Calculated properties

r²SCAN+rVV10 predicts that an O atom (in CHO2; bonded to C, and to La of the surface; accepting 3 H bonds from O) of reacted HCOOH (split into CHO2 (on La) and H (on O)) on hydroxylated h-La2O3(0001) with 10.0 OH nm⁻² (adsorbed at an areal density of 0.83/nm²) (remark: one of several forms of this termination; the surface is metastable, as it has a lower form; other products may be lower) has a r(O-C) of 1.28 Å, an adsorbate–substrate bond distance d(O–La) of 2.65 Å, a shortest accepted hydrogen-bond distance r(H···A) with O as donor of 1.99 Å and a perpendicular height above the outermost heavy atom of the adsorbate-free substrate of 0.9 Å.
r²SCAN+rVV10 gives an O atom (in C3H7O; bonded to C, and to 3 Ta of the surface) of reacted iPrOH (split into C3H7O (on Ta) and H (on Ta)) on bare θ-TaN(0001), ending in Ta (adsorbed at an areal density of 1.12/nm²) (remark: the surface is metastable, as it has a lower form; other products may be lower) a r(O-C) of 1.50 Å, a d_min(O_ads–Ta_surf) of 2.17 Å, a d_max(O–Ta) to the surface of 2.19 Å and a perpendicular height above the outermost heavy atom of the adsorbate-free substrate of 1.3 Å.